formula & case & theory & remark & broken back-bond count per simulation cell \\
\hline
initially bare GaN(10-10), after adsorbing 2.0 F per nm² & 0.99 nm² cell & r2SCAN+rVV10 & - & 0.0 \\
initially bare amorphous Al2O3, after replacing 0.9 O per nm² by 2 Cl each & 1.11 nm² cell & r2SCAN+rVV10 & a rebuilt layer, which a real surface needn't reach; one patch of a glass that a learned potential made & 1 \\
aluminum (100) surface, bare before adsorption, with 6.3 × 10¹⁴ Cl atoms/cm² adsorbed & A = 1.27 nm² per surface cell & r2SCAN+rVV10 & a rebuilt layer, which a real surface needn't reach & 21 \\
F-substituted α-MoO3(010) (initially bare, 1.5 O replaced per nm², 2 F per replaced O) & A = 1.29 nm² per surface cell & r2SCAN+rVV10 & the slab may be too thin & 0.0 \\
initially bare Cu(100), after adsorbing 11.8 N per nm² & 1.01 nm² cell & r2SCAN+rVV10 & the slab may be too thin & 0.0 \\
initially bare cubic TaN(100), after replacing 2.6 N per nm² by 3 F each & 0.77 nm² cell & r2SCAN+rVV10 & r2SCAN+rVV10's magnetism here may be an artefact; the starting surface has a lower form & 0.0 \\
initially bare Si0.5Ge0.5(100), with buckled dimers (p(2×2)), after adsorbing 6.5 F per nm² & A = 1.23 nm² per surface cell & r2SCAN+rVV10 & a rebuilt layer, which a real surface needn't reach; one random arrangement of the alloy & 5 \\
hydroxylated bixbyite Y2O3(111) (3.1 bridging OH nm⁻²) after exchange of 3.1 OH nm⁻² for Cl & A = 1.94 nm² per surface cell & r2SCAN+rVV10 & - & 0.0 \\
clean p(2×2)-reconstructed Ge(100) surface with asymmetric (buckled) dimers after uptake of 1.6 Br atoms/nm² & A = 1.28 nm² per surface cell & r2SCAN+rVV10 & - & 0.0 \\
4H-SiC(0001), with one H on each top Si atom, after adsorbing 6.1 HCl per nm² & 0.98 nm² cell & r2SCAN+rVV10 & a rebuilt layer, which a real surface needn't reach; on the hexagonally stacked one of this polytype's two terraces & 10 \\
molybdenum (110) surface, bare before adsorption, with 1.2 × 10¹⁴ N atoms/cm² adsorbed & A = 0.84 nm² per surface cell & r2SCAN+rVV10 & - & 0.0 \\
hydroxylated bixbyite In2O3(111) slab with 3.4 OH_br per nm² plus 3.4 adsorbed HF per nm² & A = 1.78 nm² per surface cell & r2SCAN+rVV10 & a rebuilt layer, which a real surface needn't reach & 3 \\
α-cristobalite SiO2(101) with 4.9 single silanols per nm², after adsorbing 2.5 HF per nm² & 1.63 nm² cell & r2SCAN+rVV10 & - & 0.0 \\
aminated monoclinic HfO2(001), with 3.8 bridging NH2 and 3.8 bridging OH per nm², after replacing 1.9 NH2 per nm² by Br & A = 1.05 nm² per surface cell & r2SCAN+rVV10 & a rebuilt layer, which a real surface needn't reach; the starting surface has a lower form & 2 \\
Si(100)-(2×1), with one H on each dimer atom, after adsorbing 1.7 HF per nm² & 1.18 nm² cell & r2SCAN+rVV10 & a rebuilt layer, which a real surface needn't reach & 2 \\
a rearranged form of bare β-Ga2O3(010), after adsorbing 0.7 HBr per nm² & 1.37 nm² cell & r2SCAN+rVV10 & - & 0.0 \\
initially bare rutile TiO2(110), after adsorbing 0.9 HF per nm² & 1.15 nm² cell & r2SCAN+rVV10 & sensitive to the slab's thickness & 0.0 \\
previously adsorbate-free (10-10) face of AlN loaded with 9.7 HBr per square nanometer & A = 0.93 nm² per surface cell & r2SCAN+rVV10 & a rebuilt layer, which a real surface needn't reach & 3 \\
initially bare W(110), after adsorbing 10.6 F per nm² & 0.85 nm² cell & r2SCAN+rVV10 & - & 0.0 \\
monolayer MoS2 with O_S substitutions at a density of 2.9 nm⁻² & A = 1.40 nm² per surface cell & r2SCAN+rVV10 & - & 0.0 \\
nickel (100) surface, bare before adsorption, with 4.2 × 10¹⁴ S atoms/cm² adsorbed & A = 0.96 nm² per surface cell & r2SCAN+rVV10 & - & 0.0 \\
H-adsorbed wurtzite ZnO(10-10) (6.0 atoms/nm², initially bare) & A = 1.34 nm² per surface cell & r2SCAN+rVV10 & - & 0.0 \\
a rearranged form of amorphous InGaZnO4 with OH, after adsorbing 5.2 HF per nm² & 1.16 nm² cell & r2SCAN+rVV10 & a rebuilt layer, which a real surface needn't reach; one patch of a glass that a learned potential made & 7 \\
Ru(0001) surface with a (2×2) quarter-monolayer oxygen overlayer at hcp sites and 7.9 subsequently adsorbed fluorine atoms per nm² & A = 1.01 nm² per surface cell & r2SCAN+rVV10 & - & 0.0 \\
HCl/m-ZrO2(-111) at a coverage of 6.8 HCl per nm², starting from the clean surface & A = 1.33 nm² per surface cell & r2SCAN+rVV10 & a rebuilt layer, which a real surface needn't reach & 6 \\
hydroxylated rutile SnO2(110), with 4.7 terminal OH and 4.7 bridging OH per nm², after replacing 7.0 OH per nm² by Cl & A = 1.29 nm² per surface cell & r2SCAN+rVV10 & sensitive to the slab's thickness & 0.0 \\
initially bare RuAl(110), after adsorbing 4.0 S per nm² & 1.00 nm² cell & r2SCAN+rVV10 & r2SCAN+rVV10's magnetism here may be an artefact & 0.0 \\
a rearranged form of amorphous Si3N4 with NH2 and NH, after replacing 2.6 NH2 per nm² by Cl & 1.16 nm² cell & r2SCAN+rVV10 & one patch of a glass that a learned potential made & 0.0 \\
rearranged hydroxylated (OH-terminated) hexagonal La2O3(0001) surface at an adsorbed HF coverage of 5.0 nm⁻² & A = 1.20 nm² per surface cell & r2SCAN+rVV10 & a rebuilt layer, which a real surface needn't reach & 13 \\
MgO(100) from a bare start, with 5.7 O per nm² substituted, each by 2 Br & A = 1.41 nm² per surface cell & r2SCAN+rVV10 & a rebuilt layer, which a real surface needn't reach & 8 \\